Task: estimate the DFT (PBE) result for H2N–Si–NH–Si(NH)–F dimers at +0.5% strain.
Answer: combined strain and steric hindrance energy 0.74 eV per dimer and electron removal energy 4.24 eV

Task: estimate the r2SCAN+rVV10 result for BaO2H2 (101) [C2].
Answer: ionization potential 4.89 eV